According to PBEsol ΔSCF on r²SCAN+rVV10 geometries, an O atom (in CHCl2HfO2; bonded to C and Hf; one of 2 alike) of the adsorbed product of the step O-HfCl3* + HCOOH → O-HfCl2(O2CH)* + HCl (earlier: HfCl4 binds at O-H and loses Cl as HCl) on α-cristobalite SiO₂(101) with 4.9 Q³ silanols/nm² (coverage 0.61 per nm²) (remark: its lab check passed, but had no case like this; the product may have lower forms) has an O 1s BE (vs. E_vac of the adsorbate-free surface, one-point calibration to experiment) of 538.53 eV and an oxygen 1s core-electron binding energy shift (ΔCEBE) from the same level in the substrate of 0.59 eV.
According to HSE06 ΔSCF on r²SCAN+rVV10 geometries, an O atom (in CH4AlO; bonded to H and Al; accepting an H bond from O) of the adsorbed product of the step O-AlMe2* + H2O → O-AlMe(OH)* + CH4 (earlier: AlMe3 monomer binds at O-H and loses Me as CH4) on hydroxylated α-Al₂O₃(0001) (15.3 bridging OH/nm²) (coverage 0.73 per nm²) (remark: its lab check passed, but had no case like this; the product may have lower forms) has an O 1s BE (vs. E_vac of the adsorbate-free surface, one-point calibration to experiment) of 535.17 eV and an oxygen 1s core-electron binding energy shift (ΔCEBE) from the same level in the substrate of 1.01 eV.
According to r²SCAN ΔSCF on r²SCAN+rVV10 geometries, a surface O atom (bonded to 3 Hf, and to Hf of the adsorbate; 1.3 Å below the adsorbate-free surface's top heavy atom) beside the adsorbed product of the step O-Hf(NEtMe)3* + H2O → O-Hf(NEtMe)2(OH)* + HNEtMe (earlier: Hf(NEtMe)4 binds at O-H and loses NEtMe as HNEtMe) on hydroxylated monoclinic HfO2(-111), with 2.3 terminal OH and 2.3 bridging OH per nm² (coverage 0.76 per nm²) (remark: its lab check passed, but had no case like this; the product may have lower forms) has an O 1s BE (vs. E_vac of the adsorbate-free surface, one-point calibration to experiment) of 535.15 eV, an oxygen 1s core-electron binding energy shift (ΔCEBE) from the same level in the substrate of -0.05 eV, a ΔBE_initial(O 1s) vs. substrate peak of -0.10 eV and an O 1s final-state shift vs. the substrate line of 0.05 eV.